Simulation summary

When Fe substituting for Mn in a sheet of MnS2 (8.33% Fe) is calculated with r2SCAN (remark: doubtful: the moment doesn't fit the electron count, so bands are partly filled on this k-mesh), the total spin moment m_s of the cell is 34.79 μ_B and the largest atomic spin magnetic moment is 3.112 μ_B.
When a substitutional Br impurity at the Se site (site 2 of 2) in Pb₈S₃Se₄Te (No. 123) (1 out of 8) is calculated with PBEsol (remark: doubtful), the total spin moment m_s of the cell is 0.210 μ_B and the largest atomic spin magnetic moment is 0.026 μ_B.
We ran r2SCAN on a substitutional Ge impurity at the Te site in beta-tellurium trioxide (1 out of 8) and found that its total spin moment m_s of the cell is 2 μ_B and its largest atomic spin magnetic moment is 0.274 μ_B.
We ran r2SCAN on neutral Kr at an interstitial site in KNiRhCl₆ (No. 149) (supercell of 27 atoms) and found that its total spin moment m_s of the cell is 6.002 μ_B and its largest atomic spin magnetic moment is 1.589 μ_B.